Calculated properties

Compound & Symmetry & Functional & Computed energy band gap [eV] \\
\hline
TaRu2Al & P4/mmm & DFT-LDA & 0.00 \\